The reaction B-N + H2 → B-H + H-N of one molecule with one B-N bond in SiBCN (amorphous, 8 at% H, model formula Si28B24N54C8H10) (at one 1.4 Å bond picked as typical, with the attacked B bonded to 2 N and 1 C, and the leaving N to 1 H, 1 B and 1 Si at angles of 120° and 123° to the bond, in the product) was studied in r²SCAN+rVV10 (remark: the glass is a bond-switching model; the attacked bond doesn't fully break), where its QTAIM charge of the attacked B center equals 2.06 e, its Bader charge of the leaving nitrogen equals -1.69 e, its Bader charge on the attacking H atom of the molecule equals -0.65 e and its net Bader charge on the transferring H equals 0.44 e.